We ran r2SCAN+rVV10 with HSE06 band edges on Hg vacancy in Mg2HgSe3 in Cc (in the growth that favours it most) and found that its formation energy ΔE$_{f}$ with the Fermi level at the center of the bandgap is 1.84 eV.